Formula, Symmetry, Method, Remark, Highest phonon frequency as q → 0 including the nonanalytic term [cm^-1]
Ti2AlC MAX phase, No. 194, BLYP, "the same as without the splitting, since it is a metal in BLYP", 602